Calculated properties

Sc6C2Bi3 in I4/mmm
functional: LDA
density of states within about 0.4 eV of the Fermi energy: 0.392 states/eV per atom

In2CrTeO8 in Cmmm, Br substituting for O (next to 1 Cr), 1 in 16
functional: r²SCAN
total spin magnetic moment of the cell: 5 μ_B
maximum local spin moment: 2.304 μ_B

Ta3AlC2 in P6_3/mmc
functional: LDA
density of states within about 0.4 eV of the Fermi energy: 0.199 states/eV per atom

Pd3S in Cmcm, Mo replacing Pd (Mo_{Pd}) (10-fold site), 1 in every 24 substituted
functional: HSE
substitution energy: 0.95 eV

Na4BaAs2 in R-3m, (11-20) face, 12.5-Å-thick slab
functional: r²SCAN
calculated band gap: 0.80 eV

Zr6TiBi2 in P31m, neutral Bi vacancy (V_{Bi}), 27-atom supercell, elemental reference states
functional: SCAN
remark: doubtful: it includes the strain energy of another functional's geometry
formation energy: 3.58 eV

FeNi2Pt4 in Immm
functional: EAM (force field)
mean atomic volume: 13.1 Å^3/atom

TbNi2P2 in I4/mmm, (100) surface, 7.7 Å film
functional: GGA-PBEsol
surface formation energy: 1.76 J m-2

LaPtAuGa2 in P4/nmm, (110) face, 8.7-Å-thick slab
functional: GGA-PBEsol
surface formation energy: 1.23 J m-2

Mo2CoNi in I4/mmm, neutral Co on the Mo site (Co_{Mo}), 32-atom supercell, elemental reference states
functional: MACE-MPA-0 (machine-learned potential)
formation energy: 0.22 eV

PdAgSn4 in P4/mmm, (101) face, 15.1-Å-thick slab
functional: HSE
remark: doubtful: it includes the strain energy of another functional's geometry
surface formation energy: 0.51 J m-2

HfTi3N4 in I4/mmm, neutral Ti-on-Hf antisite, 32-atom cell
functional: r²SCAN
average nearest-neighbor outward relaxation at the defect site: -0.028 Å
greatest distance moved by any host atom: 0.051 Å

Sn3TeSe8 in R-3m, ultrathin sheet, thickness 1 layer
functional: PBEsol+D3
ionization energy: 5.54 eV

Nb3Hf2VGeSi2 in Amm2
functional: PBEsol+DMFT
largest long-lived d-shell local moment in the paramagnetic state: 0.356 μ_B
largest instantaneous d-shell magnetic moment: 1.874 μ_B
quasiparticle mass enhancement: 1.154

Np3Se4 in I-43d
functional: r²SCAN
density of states within about 0.4 eV of the Fermi energy: 0.773 states/eV per atom
spin polarisation near the Fermi level: 90.94 %
maximum local spin moment: 4.138 μ_B

UB2O6 in C2/c, ultrathin sheet, 2 monolayers
functional: r2SCAN+D4
remark: doubtful
direction-averaged hole mass m_h (harmonic mean): 5.365 m₀

SrScAs in I4/mmm
functional: r2SCAN+SOC
density of states within about 0.4 eV of the Fermi energy: 0.976 states/eV per atom

Co4Pt4Ni in I4/mmm, (110) surface, 11.2 Å film
functional: EAM (force field)
surface formation energy: 2.42 J m-2

Ba4SbI5 in C2/m
functional: PET-MAD-S 1.6 (machine-learned potential)
remark: doubtful
mean atomic volume: 48.9 Å^3/atom

ErCo2Si2 in I4/mmm, (100) face, 3.8-Å-thick slab
functional: r²SCAN
remark: doubtful
work function Φ: 4.19 eV

Al4Se3STe2 in Cm
functional: r²SCAN
E_f: -0.92 eV per atom

V4Cr in R-3m, (10-11) face, 6.9-Å-thick slab
functional: LDA
work function Φ: 3.90 eV

Hf7TiSn4 in C2/m
functional: GGA-PBEsol
mean atomic volume: 20.5 Å^3/atom

Ti4AgZn in P4/mmm
functional: SevenNet-l3i5 (machine-learned potential)
lowest ω_opt(Γ) (< 0 if imaginary): 73.97 cm⁻¹